{"formula": "fluorite-type PbO2", "xc": "r²SCAN+rVV10", "bulk modulus B_0 [GPa]": 169, "expt.": "bulk modulus = 181 GPa (CaF2 type)"}
{"formula": "Mg3IrO6", "sg": "R3", "xc": "HSE06", "calculated E_g^dir [eV]": 2.03}
{"formula": "PtSi2O6", "sg": "No. 147", "xc": "r2SCAN", "V/N [Å3/atom]": 14.7}
{"formula": "La13CoPdBi10Te3", "sg": "No. 146", "case": "(10-11) facet", "xc": "r2SCAN", "specific surface energy [J/m²]": 0.69}
{"formula": "HgZnS2", "sg": "Pna21", "xc": "HSE06", "calculated energy gap [eV]": 1.75}
{"formula": "ZnIn2SiN4", "sg": "No. 7", "xc": "r2SCAN", "crystal density [g/cc]": 5.98, "energy above the convex hull of competing phases [meV atom⁻¹]": 160, "E_coh [eV/atom]": 4.13}
{"formula": "CaHgO2", "sg": "No. 166", "case": "without spin polarization", "xc": "r2SCAN", "E_f [eV/atom]": -1.92}
{"formula": "SnGeO", "sg": "No. 63", "xc": "r²SCAN+rVV10", "net magnetization [μ_B/atom]": 0.00}
{"formula": "W3O8", "sg": "P-1", "xc": "r²SCAN+U", "remark": "the magnetic order is undecided", "site magnetic moment (max.) [μB]": 0.83, "saturation magnetisation μ_0M_s [T]": 0.00}
{"formula": "Fe4Pt3O12", "sg": "No. 194", "xc": "r²SCAN+U", "bulk modulus B_0 [GPa]": 183}
{"formula": "BiNi2AlO6", "sg": "No. 146", "xc": "r²SCAN+U+rVV10", "net magnetization [μ_B/atom]": 0.00}
{"formula": "Rb4NaGeO3(NH)(NH2)", "sg": "No. 2", "case": "gap: HSE06, wavelength: 589, thickness: 500", "xc": "r²SCAN with independent particles and HSE06's gap, where absorption reaches 1 per μm", "remark": "0.54 eV above the gap", "E(α = 1 μm⁻¹) [eV]": 3.65}
{"formula": "CaSc5Ni3P3S3", "sg": "Cmc21", "xc": "r2SCAN", "calculated energy gap [eV]": 0.00}
{"formula": "Ho2In3", "sg": "No. 83", "case": "(121) facet", "xc": "r2SCAN", "specific surface energy [J/m²]": 0.91}
{"formula": "NbCo3P2", "sg": "No. 38", "xc": "r²SCAN+rVV10", "net magnetization [μ_B/atom]": 0.39}
{"formula": "Fe6C", "sg": "P-3m1", "xc": "r2SCAN", "magnetic anisotropy field μ₀H_K calculated self-consistently with r²SCAN [T]": 2.1, "κ (magnetic hardness, r2SCAN, self-consistent)": 0.67, "upper bound on (BH)_max from self-consistent r2SCAN [kJ/m³]": 1088, "r²SCAN-calculated μ_0M_s [T]": 2.34}
{"formula": "MgNi2Pd5", "sg": "P4/mmm", "case": "double counting: fixed, bands: pbesol, kelvin: 600", "xc": "PBEsol+DMFT at 600 K with a fixed double counting, paramagnetic", "band gap of the paramagnetic state from DMFT [eV]": 0.0, "DFT+DMFT mass enhancement factor": 1.88, "electronic specific heat coefficient γ per formula unit from dynamical mean-field theory [mJ/(mol K²)]": 51.4, "largest PM-state long-lived site magnetic moment along one axis calculated with DMFT [μB]": 0.65, "largest DMFT instantaneous local moment m_inst along the spin quantisation axis [μB]": 1.08}
{"formula": "KGe2N3", "sg": "No. 36", "xc": "r2SCAN", "crystal density [g/cc]": 4.80, "energy above the convex hull of competing phases [meV atom⁻¹]": -69, "E_coh [eV/atom]": 4.09}
{"formula": "MgMn3GeSe2", "sg": "No. 129", "xc": "r2SCAN", "bulk modulus B_0 [GPa]": 22}
{"formula": "Ta2VN5", "sg": "No. 6", "xc": "r2SCAN", "net magnetization [μ_B/atom]": 0.00}
{"formula": "Y2CoN2", "sg": "I4/mmm", "xc": "PBEsol", "V/N [Å3/atom]": 13.9}
{"formula": "Ra3Fe2ZrTi2Ge2N6", "sg": "No. 129", "xc": "r2SCAN", "crystal density [g/cc]": 7.46, "energy above the convex hull of competing phases [meV atom⁻¹]": 68, "E_coh [eV/atom]": 5.10, "N(E_F) [per eV per atom]": 0.20}
{"formula": "BaHgGe2O6", "sg": "No. 2", "xc": "r2SCAN", "V/N [Å3/atom]": 15.3}
{"formula": "TiGa2Sn2", "sg": "No. 123", "xc": "r2SCAN", "net magnetization [μ_B/atom]": 0.00}